DFT results

the (010) Al3O5H surface (P-1) was studied in r²SCAN, where its surface energy equals 0.93 J/m².
Within r²SCAN+rVV10, Sc2Ge2S5 (P-3m1) is found to have a density of 3.54 g/cm³, an energy above competing phases of 120 meV/atom and a cohesive energy of 4.79 eV/atom.
Within r²SCAN, Ni5Ga2P (Cmmm) is found to have a volume of 11.9 Å³ per atom.
Within r²SCAN, Cu_i in WIn14N16 (Pmn2_1) is found to have a volume that one added Cu atom takes up of 0.0 Å³ and a change of the cell's net moment with one Cu atom added of 0.00 μB.